compound, case, theory, remark, result
hydroxylated anatase TiO2 (001) (4.7 terminal OH nm⁻²) loaded with 3.1 HF nm⁻², "reaction HF(g) → HF(surface, split or whole), 1.28 nm² cell", r2SCAN+rVV10, not checked against measurements, mean reaction energy (from zero up to this coverage) -1.30 eV; mean reaction energy (from 1.6 per nm² up to this coverage) -1.30 eV
"initially bare Cu(110), after adsorbing 1.4 N per nm²", "reaction NH3(g) → N(surface) + 3/2 H2(g), 0.72 nm² cell", r2SCAN+rVV10, this method missed its lab check, mean reaction energy (from zero up to this coverage) 1.76 eV
"initially clean AlN(10-10) with 2.2 nm⁻² of N replaced, each by 3 F", "reaction N(surface) + 3 HF(g) → 3 F(surface) + NH3(g), 0.93 nm² cell", rev-vdW-DF2//r2SCAN+rVV10, not checked against measurements, mean reaction energy (from zero up to this coverage) -6.13 eV; mean reaction energy (from 1.1 per nm² up to this coverage) -5.73 eV
"Si(100)-(2×1) with mixed OH/H termination (one OH and one H on every dimer, all OH on a common side of the row) in which 3.4 OH/nm² have been swapped for F", "reaction OH(surface) + 1/2 F2(g) → F(surface) + 1/2 O2(g) + 1/2 H2(g), 1.18 nm² cell", HSE06//r2SCAN+rVV10, r2SCAN+rVV10 missed its lab check on metals, mean reaction energy (from zero up to this coverage) -0.66 eV
"Si0.5Ge0.5(100), with OH on each dimer's Si and H on its Ge, on alternate sides of the row, after replacing 3.3 OH per nm² by F", "reaction OH(surface) + HF(g) → F(surface) + H2O(g), 1.23 nm² cell", RPBE//r2SCAN+rVV10, r2SCAN+rVV10 missed its lab check on metals; one random arrangement of the alloy, mean reaction energy (from zero up to this coverage) -0.44 eV; mean reaction energy (from 2.4 per nm² up to this coverage) -0.42 eV
"hydroxylated monoclinic HfO2(001), with 7.6 bridging OH per nm², after replacing 5.7 OH per nm² by Cl", "reaction OH(surface) + 1/2 Cl2(g) → Cl(surface) + 1/2 O2(g) + 1/2 H2(g), 1.05 nm² cell", RPBE//r2SCAN+rVV10, not checked against measurements, mean reaction energy (from zero up to this coverage) 1.52 eV
"initially bare Ge(100), with buckled dimers (p(2×2)), after adsorbing 12.5 H per nm²", "reaction 1/2 H2(g) → H(surface), 1.28 nm² cell", HSE06//r2SCAN+rVV10, "r2SCAN+rVV10 missed its lab check on metals; a rebuilt layer, which a real surface needn't reach", mean reaction energy (from zero up to this coverage) -0.28 eV; mean reaction energy (from 9.4 per nm² up to this coverage) 0.16 eV
(101)-oriented α-cristobalite SiO2 with a starting surface fluorine density of 4.9 atoms/nm² and HF then adsorbed to 3.7 molecules/nm², "reaction HF(g) → HF(surface, split or whole), 1.63 nm² cell", RPBE//r2SCAN+rVV10, "not checked against measurements; a rebuilt layer, which a real surface needn't reach", mean reaction energy (from zero up to this coverage) -0.32 eV; mean reaction energy (from 2.5 per nm² up to this coverage) -0.74 eV
"initially bare Al(111), after adsorbing 3.6 S per nm²", "reaction 1/2 S2(g) → S(surface), 0.83 nm² cell", rev-vdW-DF2//r2SCAN+rVV10, r2SCAN+rVV10 missed its lab check, mean reaction energy (from zero up to this coverage) -2.60 eV; mean reaction energy (from 1.2 per nm² up to this coverage) -2.59 eV
initially unpassivated RuAl(110) with iodine adsorbed to an areal density of 8.0 atoms/nm², "reaction I(g) → I(surface), 1.00 nm² cell", rev-vdW-DF2//r2SCAN+rVV10, r2SCAN+rVV10 missed its lab check; r2SCAN+rVV10's magnetism here may be an artefact, mean reaction energy (from zero up to this coverage) -2.77 eV
"initially bare wurtzite ZnO(10-10), after replacing 8.9 O per nm² by S", "reaction O(surface) + H2S(g) → S(surface) + H2O(g), 1.34 nm² cell", rev-vdW-DF2//r2SCAN+rVV10, "not checked against measurements; a rebuilt layer, which a real surface needn't reach", mean reaction energy (from zero up to this coverage) -0.87 eV; mean reaction energy (from 6.0 per nm² up to this coverage) -0.79 eV
initially clean Pd(111) after adsorption of 3.8 H atoms per nm², "reaction H(g) → H(surface), 0.79 nm² cell", rev-vdW-DF2//r2SCAN+rVV10, r2SCAN+rVV10 missed its lab check; its electronic state is in doubt; r2SCAN+rVV10's magnetism here may be an artefact, mean reaction energy (from zero up to this coverage) -2.97 eV
initially clean Ni(100) after adsorption of 16.7 N atoms per nm², "reaction 1/2 N2(g) → N(surface), 0.96 nm² cell", r2SCAN+rVV10, "this method missed its lab check; a rebuilt layer, which a real surface needn't reach; its electronic state is in doubt", mean reaction energy (from zero up to this coverage) -0.33 eV; mean reaction energy (from 12.5 per nm² up to this coverage) 0.26 eV
"rearranged form of bare β-Ga2O3(010), after adsorbing 7.3 HCl per nm²", "reaction HCl(g) → HCl(surface, split or whole), 1.37 nm² cell", HSE06//r2SCAN+rVV10, "not checked against measurements; a rebuilt layer, which a real surface needn't reach", mean reaction energy (from zero up to this coverage) -1.65 eV; mean reaction energy (from 5.1 per nm² up to this coverage) -1.12 eV
initially clean Mo(110) after adsorption of 7.2 S atoms per nm², "reaction 1/2 S2(g) → S(surface), 0.84 nm² cell", r2SCAN+rVV10, this method missed its lab check, mean reaction energy (from zero up to this coverage) -3.82 eV; mean reaction energy (from 4.8 per nm² up to this coverage) -3.48 eV
"initially bare bixbyite In2O3(111), after replacing 1.7 O per nm² by 2 Br each", "reaction O(surface) + Br2(g) → 2 Br(surface) + 1/2 O2(g), 1.78 nm² cell", rev-vdW-DF2//r2SCAN+rVV10, not checked against measurements, mean reaction energy (from zero up to this coverage) -1.45 eV
"TiN(111), with a full layer of O in the places of the next N, after adsorbing 6.5 F per nm²", "reaction F(g) → F(surface), 0.93 nm² cell", rev-vdW-DF2//r2SCAN+rVV10, "not checked against measurements; a rebuilt layer, which a real surface needn't reach", mean reaction energy (from zero up to this coverage) -4.69 eV
"bixbyite Y2O3(111) with 3.1 bridging OH nm⁻², after Cl substitution of 1.0 OH nm⁻²", "reaction OH(surface) + HCl(g) → Cl(surface) + H2O(g), 1.94 nm² cell", RPBE//r2SCAN+rVV10, not checked against measurements, mean reaction energy (from zero up to this coverage) -0.91 eV; mean reaction energy (from 0.5 per nm² up to this coverage) -0.90 eV
pristine rutile SnO2(110) after substitution of 2 Cl for each of 0.8 O/nm², "reaction O(surface) + 2 HCl(g) → 2 Cl(surface) + H2O(g), 1.29 nm² cell", r2SCAN+rVV10, not checked against measurements; sensitive to the slab's thickness, mean reaction energy (from zero up to this coverage) -2.33 eV